Task: estimate the PBE result for trigonal ordered Mg0.5Zn0.5Se (#156).
Answer: ΔHf -0.97 eV/atom